{"formula": "RaSrCdSb2", "sg": "Cmc21", "case": "(110) surface, 9.4 Å film", "xc": "SCAN+rVV10", "electron affinity χ [eV]": 2.1}
{"formula": "trirutile-type MgBi2O6(001)", "case": "slab thickness = 14.7 Å", "xc": "LAK", "electron affinity χ [eV]": 6.3}